PBEsol on r²SCAN+rVV10 geometries run on wurtzite-type Al0.75Y0.25N(0001) capacitor with Si-terminated CoSi2(111) electrodes at zero bias, 8 cation planes thick, ordered alloy with zigzag chains of the rarer cation, fluorite-type CoSi2 strained to fit the film, abrupt single-domain model (remark: the same calculation in r2SCAN+rVV10 missed its lab check; an electrode reconstructed; includes any change in the interface's bonding) finished: n-type SBH difference between polarization states (away from minus toward the electrode) = -0.50 eV
RPBE on r²SCAN+rVV10 geometries run on a shorted capacitor of wurtzite AlN (0001) between Cu(001) electrodes, 8 cation planes thick, fcc Cu strained to fit the film, abrupt single-domain model (remark: the same calculation in r2SCAN+rVV10 missed its lab check; the electrode is strained by up to 6.4%; includes any change in the interface's bonding) finished: n-type SBH difference between polarization states (away from minus toward the electrode) = 0.81 eV
r²SCAN+rVV10 run on short-circuited WN(0001)/HfO2(001)/WN(0001) capacitor with a polar Pca2_1 film and N-terminated electrodes, 8 cation planes thick, NiAs-type WN strained to fit the film, abrupt single-domain model, polarization counted from cubic fluorite (remark: this method missed its lab check; the electrode is strained by up to 6.7%; an electrode reconstructed; includes any change in the interface's bonding) finished: n-type SBH difference between polarization states (away from minus toward the electrode) = -2.56 eV, thick-film-scaled ΔΦB for electrons (P away from electrode − P toward electrode) = -1.54 eV, effective screening length λ = -0.124 Å
LDA on r²SCAN+rVV10 geometries run on short-circuited TiN(111)/Hf0.5Zr0.5O2(001)/TiN(111) capacitor with a polar Pca2_1 film and Ti-terminated electrodes, 8 cation planes thick, ordered alloy, rock-salt TiN strained to fit the film, abrupt single-domain model, polarization counted from cubic fluorite, with 1/6 O removed for each outermost cation at its top interface, at the bottom electrode (remark: the same calculation in r2SCAN+rVV10 missed its lab check; a band edge is near the Fermi level in r2SCAN+rVV10, so carriers may spill into the film; includes any change in the interface's bonding) finished: n-type SBH difference between polarization states (away from minus toward the electrode) = 0.25 eV